{"compound": "Si₃N₄(0001) (β phase) covered by NH₂ at 6.0 per nm² and NH at 6.0 per nm²", "system": "etch step (*N)SiF3 + HF(g) → *NH + SiF4(g) (HF breaking the last Si-N back bond; once the site has reacted with 2 HF; the site also has a dative bond), 1.50 nm² slab cell", "method": "ωB97M-V//r²SCAN+rVV10", "remark": "r2SCAN+rVV10 missed its lab check on barriers; a higher saddle may lie on the way; other bonds change too; the reference surface relaxed to a lower form; the saddle covers only a later part of the step", "energy barrier from the adsorbed state [eV]": 0.97, "ΔE_TS (relative to the separated reactants) [eV]": 0.28, "effective activation energy E_a,eff (largest uphill climb from any state to a later one, desorption included) [eV]": 0.97}
{"compound": "Ge(110):H with one H per top Ge", "system": "etch step Br2(g) → Br (held as an anion, near the surface but with no covalent bond to it) + Br (on the site's own Ge and its neighbour Ge), with the surface's Ge-Ge parted (the first reaction of Br2 near the Ge-Ge back bond of (*Ge)(*GeH)2GeBr), 1.36 nm² slab cell", "method": "HSE06-D3(BJ)//r²SCAN+rVV10", "remark": "r2SCAN+rVV10 missed its lab check on barriers; a lower path may exist; another bond may react more easily", "energy barrier from the adsorbed state [eV]": 0.91, "ΔE_TS (relative to the separated reactants) [eV]": 0.48, "reverse barrier [eV]": 0.25, "max_(i<j) (E_j − E_i) along the reaction path [eV]": 0.91}
{"compound": "bare m-HfO₂(001) surface", "system": "etch step CH2F2(g) → CH2F (on 1 Hf and 1 O) + F (on 2 Hf), with the surface's Hf-O parted (CH2F2 breaking its C-F bond), 1.06 nm² slab cell", "method": "r²SCAN+rVV10", "remark": "not checked against measurements; the surface is metastable, as it has a lower form", "energy barrier from the adsorbed state [eV]": 1.04, "ΔE_TS (relative to the separated reactants) [eV]": 0.21, "reverse barrier [eV]": 3.73}
{"compound": "(100) surface of Si₀.₅Ge₀.₅ in the 2×1 reconstruction with one Cl at each end of every dimer", "system": "etch step (*Ge)(*Si)GeCl2 + H(g) → (*Ge)GeHCl2 + *Si• (H• breaking the Ge-Si back bond, from the Ge side; once the site has reacted with 1 Cl2), at a site with one Ge that starts bonded to Cl at 2.18, Cl at 2.27, Si at 2.44 and Ge at 2.52 Å, whose 2.44 Å bond breaks, 1.22 nm² cell", "method": "HSE06-D3(BJ)//r²SCAN+rVV10", "remark": "this method missed its lab check on barriers; a lower path may exist; for an etchant aimed at that atom, though a free one may go elsewhere; includes the strain of a crowded layer; one random arrangement of the alloy; semilocal DFT tends to lower or remove radicals' barriers", "activation energy E_a with respect to the adsorbed reactant state [eV]": 0.12, "ΔE_TS vs. isolated reactants [eV]": 0.11, "reverse barrier [eV]": 1.50, "effective activation energy E_a,eff (greatest rise from any state to any later state) [eV]": 0.12}
{"compound": "AlN(10-10) with all top-layer Al and N atoms singly terminated by OH and H, respectively", "system": "etch step *Al + *OH + HF(g) + NH3(g) → *Al-F + H2O(g) + NH3(g) (HF turning OH into H2O, with NH3 as the proton's relay), A_cell = 0.93 nm²", "method": "HSE06-D3(BJ)//r²SCAN+rVV10", "remark": "not checked against measurements; a higher saddle may lie on the way; the saddle covers only a later part of the step; the surface is metastable, as it has a lower form", "activation energy relative to the start of the reaction path [eV]": 0.49, "ΔE_TS vs. isolated reactants [eV]": -0.89, "largest forward energy span between any two states of the reaction profile, including desorption [eV]": 1.01}
{"compound": "clean InP(111)A-(2×2) surface", "system": "reaction Ga(CH3)3(g) → Ga(CH3)2* + CH3* (dissociative adsorption; Ga(CH3)2 goes to the P atom and CH3 to the In atom) at two bonded surface atoms (bare In and bare P), in-plane supercell area 1.80 nm²", "method": "RPBE//r²SCAN+rVV10", "remark": "r2SCAN+rVV10 missed its lab check on barriers", "energy barrier measured from the adsorbed state [eV]": 0.25, "energy of the transition state above the separated reactants [eV]": 0.46, "reverse barrier [eV]": 0.68, "ΔE‡_overall, largest rise from any state to a subsequent one [eV]": 0.46}
{"compound": "α-cristobalite SiO₂(101) with 4.9 single Si-OH groups per nm²", "system": "reaction O-V(C5H5)* + H2O → O-V(OH)* + CpH (co-reactant's ligand exchange; following O-H* + VCp2 → O-V(C5H5)* + CpH; the grafted V is bonded to one O and one OH of the surface), in-plane supercell area 1.63 nm²", "method": "rev-vdW-DF2//r²SCAN+rVV10", "remark": "r2SCAN+rVV10 missed its lab check on barriers; a lower path may exist", "energy barrier measured from the adsorbed state [eV]": 0.99, "energy of the transition state above the separated reactants [eV]": 0.21, "ΔE‡_rev (referenced to an intermediate) [eV]": 0.83, "maximum uphill energy along the full pathway through desorption, from any state to any later one [eV]": 1.67}
{"compound": "β2 phase of the otherwise clean GaAs(001)-(2×4) surface", "system": "reaction AsH3(g) + Cl* → AsH2* + HCl(g) (exchange with a surface group; the molecule's H atom bonds to the surface group's Cl atom, and the rest of the molecule stays on the surface) at a surface Ga atom at the trench's edge, neighbouring As site occupied by H, cell area 2.55 nm²", "method": "ωB97M-V//r²SCAN+rVV10", "remark": "not checked against measurements", "energy barrier measured from the adsorbed state [eV]": 2.10, "energy of the transition state above the separated reactants [eV]": 1.35, "barrier for the back reaction of the adsorbed products [eV]": 1.28}
{"compound": "4H-SiC(11-20) with all other surface sites terminated by H", "system": "reaction SiCl2(g) + CH3* → CH2(SiHCl2)* (insertion in a surface bond) at a surface Si atom, with H bonded to a neighboring C, cell area 1.07 nm²", "method": "RPBE//r²SCAN+rVV10", "remark": "not checked against measurements; a higher saddle may lie on the way", "reaction barrier with respect to the adsorbed initial state [eV]": 1.97, "ΔE_TS (vs. separated reactants) [eV]": 2.03, "reverse barrier [eV]": 3.05, "effective activation barrier E_eff (maximum height of any state above any preceding state) [eV]": 2.03}
{"compound": "LaF₃ surface with (0001) orientation", "system": "ligand transfer F* + Zn(acac)2 → acac* + ZnF(acac), which hands acac to a top La atom (originally bonded to 9 F), 1.33 nm² slab cell", "method": "HSE06-D3(BJ)//r²SCAN+rVV10", "remark": "r2SCAN+rVV10 missed its lab check on barriers; a higher saddle may lie on the way; a lower path may exist", "energy barrier from the adsorbed state [eV]": 1.03, "ΔE_TS (relative to the separated reactants) [eV]": -1.01, "E_TS − E_products(ads) [eV]": 0.23, "effective activation energy E_a,eff (largest uphill climb from any state to a later one, desorption included) [eV]": 2.72}
{"compound": "Si(100)-(2×1), with one F on each dimer atom", "system": "etch step (*Si)2(*SiF)SiF + Cl(g) → (*Si)2SiClF + *SiF• (Cl• breaking the Si-Si dimer bond), 1.18 nm² cell", "method": "r²SCAN+rVV10", "remark": "this method missed its lab check on barriers; no saddle was found; semilocal DFT tends to lower or remove radicals' barriers", "activation energy from the initial state [eV]": 0.00}
{"compound": "GaN(000-1):H", "system": "reaction GeH4(g) + H* → GeH3* + H2(g) (exchange with a surface group; the molecule's Ge atom gives one of its own H atoms to the leaving group, and takes the surface's) at a surface N atom, H coverage of 3/4 monolayer, surface supercell of 1.05 nm²", "method": "RPBE//r²SCAN+rVV10", "remark": "not checked against measurements; a lower path may exist", "reaction barrier starting from an intermediate, E_act [eV]": 2.84, "energy of the transition state above the separated reactants [eV]": 2.86, "barrier for the back reaction of the adsorbed products [eV]": 2.32}